Formula  Symmetry  Functional  Remark  Result
In1 Li2 S1 Sc1 Se3  P1, #1  PET-MAD-S 1.6 (machine-learned potential)  -  shear modulus (Hill average) 12.98 GPa; Young's modulus (Hill average) 34.60 GPa; Poisson's ratio (Hill average) 0.332; longitudinal speed of sound in a polycrystal 3.788 km/s; transverse speed of sound in a polycrystal 1.898 km/s; elastic Debye temperature 215.4 K
Bi1 Br3 Sr3  Pm-3m, #221  PET-OMAD-S+D3(BJ) (machine-learned potential)  -  longitudinal speed of sound in a polycrystal 3.378 km/s; transverse speed of sound in a polycrystal 1.941 km/s; elastic Debye temperature 194.7 K
Au3 Bi1 Se4  C2/m, #12  PBEsol  without LO-TO splitting  highest zone-center phonon frequency 212 cm⁻¹
Zr2SiPTe2  P-4m2  LDA  -  density of states within about 0.2 eV of the Fermi level 0.256 states/eV per atom
Hf2 N2 Ti1 Zr1  Amm2, #38  HISS  -  computed band gap 0.00 eV
C2 Cu1 La1  Amm2, #38  PBEsol  -  density 6.702 g/cm³; mean distance to the nearest neighbour 1.877 Å; lattice constant a 3.953 Å; lattice constant b 4.528 Å; mean distance from the Cu site to its 4 nearest neighbours 2.024 Å
Ca3Nb2O8  R-3m  PBEsol  doubtful  hole mass (harmonic mean over directions) 1.847 m_e
Au1 La1 Te2  Pnnm, #58  r²SCAN  -  volume 35.1 Å³ per atom
Ca2 Mg1 Te3  Cmcm, #63  PBEsol  -  transverse speed of sound in a polycrystal 1.476 km/s; elastic Debye temperature 150.3 K
Al6 As1 P3 Sb2  P3m1, #156  PET-MAD-S 1.6 (machine-learned potential)  -  volume 23.7 Å³ per atom
Ge1 Ti2 Zn1  P4/mmm, #123  HSE06  -  formation energy -0.44 eV per atom
CdZn3GeO6  R3m  SevenNet-0+D3(BJ) (machine-learned potential)  -  volume 12.1 Å³ per atom